{"formula": "WC", "sg": "P-6m2", "case": "vacancy-mediated Mn diffusion, occupying the W lattice site, associated with a missing W atom", "xc": "PBEsol on r²SCAN geometries", "local magnetic moment on Mn in the most stable configuration [Bohr magnetons]": 0.59}
{"formula": "the reaction CH2NCH2* → CH2N* + CH2* on Si-terminated tetragonal WSi2(112)", "xc": "RPBE//rev-vdW-DF2", "remark": "not checked against measurements; the surface itself rearranges", "reaction energy for separately adsorbed reactants and products [eV]": 0.08}